Crystal; Symmetry; experiment; Method; Remark; Energy of formation [eV per atom]
tetragonal Ga2Ni2Sc3Lu; I4mm, No. 107; -; SevenNet-0 (machine-learned potential); -; -0.57
trigonal Nb2Ta2CN3; P-3m1, No. 164; -; r²SCAN; -; -0.97
CdAl4SbAsP2Se; Pm; -; HSE06; -; -0.58
orthorhombic GaCu2Y2; Cmmm, No. 65; -; r²SCAN; -; -0.44
hexagonal PtMnGe; P-6m2, No. 187; -; MS-B86bl; doubtful: it includes the strain energy of another functional's geometry; -0.46
trigonal TiCu2F6; P-31m, No. 162; -; PBEsol; -; -2.28
hexagonal terbium sesquioxide; -; Tb2O3 (cubic, Ia-3): formation enthalpy -1865.2 kJ/mol (298 K); PBEsol; -; -3.49
TiTaNi2Si2; Amm2; -; PET-OMat-S (machine-learned potential); -; -0.40
monoclinic SnCdCu2SeTe3; Cm, No. 8; -; r²SCAN; -; -0.31
rhombohedral CuPt3; R-3m, No. 166; -; PBEsol; -; -0.07
beta′-Mg9Si5; -; -; PET-MAD-S 1.6 (machine-learned potential); -; -0.11
YMn3AlGa3O12; R-3; -; r²SCAN+rVV10; not the ground state; -2.52